Computed values

Cs₃NpF₇ (Cm)
functional: r2SCAN+U
sizes of spin moments (with spin-orbit coupling, Np): 2.48 μB
net spin moment (with spin-orbit coupling): 2.87 μB per formula unit

tetragonal LaOF (P4/nmm)
functional: r²SCAN
bulk over shear modulus: 2.21
longitudinal sound speed: 5.55 km/s
transverse sound speed: 2.95 km/s
mean sound speed: 3.30 km/s
Debye temperature: 388 K
minimum lattice thermal conductivity: 1.0 W/(m K)

Ca3Pt8In (R3m)
functional: r²SCAN
volume: 18.4 Å³/atom

HgCrBr₃ (R-3)
functional: r2SCAN+U+rVV10
mean electron mass: 4.00 m_e